{"formula": "ordered SnS1.5Se0.5", "sg": "Cm", "case": "sheet, 2 layers", "xc": "PBE+D3", "remark": "doubtful", "ionisation energy [eV]": 6.33}
{"formula": "ZnTe", "sg": "I-4m2", "case": "neutral Zn-on-Te antisite, under +1.2% of biaxial strain in the (001) plane, 32-atom cell", "lab value": "undoped ZnTe (F-43m): band gap = 2.26 eV (bulk)", "xc": "PBEsol+D3", "remark": "doubtful: a missing or small moment may come from starting with too little spin, or none", "computed widest DOS gap near the Fermi level E_F [eV]": 0.914, "computed HOMO-LUMO energy gap ΔE_HL [eV]": 0.000}
{"formula": "AlB5N6", "sg": "Cm", "case": "neutral nitrogen vacancy defect (VN) (site 6 of 6), 36-atom cell, from the pure elements", "xc": "LDA", "remark": "doubtful: it includes the strain energy of another functional's geometry", "energy of formation [eV]": 7.25}
{"formula": "ordered MoS0.5Se1.5", "sg": "P3m1", "case": "iodine incorporated on the selenium sublattice (ISe) (site 1 of 3), 1 in 12", "xc": "LDA", "computed widest DOS gap near the Fermi level E_F [eV]": 0.372, "computed HOMO-LUMO energy gap ΔE_HL [eV]": 0.000}
{"formula": "Hf3Zr2S9Se", "sg": "Cm", "xc": "r2SCAN+D3(BJ)", "harmonic mean of the directional hole effective masses [m_0]": 0.746}
{"formula": "ordered Hf0.5Zr0.5C", "sg": "P4/mmm", "xc": "PBEsol", "mean atomic volume [Å³/atom]": 12.5}
{"formula": "chalcopyrite magnesium silicon nitride", "case": "neutral silicon vacancy defect (VSi), 32-atom cell", "lab value": "undoped MgSiN2 (Pna21): band gap = 5.6 eV (X-ray emission and absorption)", "xc": "HSEsol", "computed widest DOS gap near the Fermi level E_F [eV]": 1.666, "computed HOMO-LUMO energy gap ΔE_HL [eV]": 1.645, "total spin magnetic moment of the cell [μ_B]": 4, "largest local spin magnetic moment μ_spin [μ_B]": 0.571}
{"formula": "corundum vanadium trioxide", "sg": "R-3c", "xc": "PBE+D2", "net spin moment [μ_B/atom]": 0.44}
{"formula": "3R-MoSSe", "case": "sheet, 2 layers", "xc": "LDA", "cleavage energy [J m⁻²]": 0.36}
{"formula": "BaSr2Hf3O9", "sg": "P4/mmm", "case": "neutral strontium vacancy defect (VSr), 30-atom cell, from the pure elements", "xc": "LDA", "remark": "doubtful: it includes the strain energy of another functional's geometry", "energy of formation [eV]": 9.52}
{"formula": "alpha-stannous oxide", "case": "neutral hydrogen at an interstitial site (H_i), under -0.75% of biaxial strain in the (001) plane, 32-atom cell, O-rich", "xc": "PBE+D3(BJ)", "energy of formation [eV]": 1.23}
{"formula": "B2NP", "sg": "P3m1", "case": "silicon incorporated on the phosphorus sublattice (SiP), 1 in 9", "xc": "PET-MAD-S 1.6 (machine-learned potential)", "substitution energy [eV]": 2.27}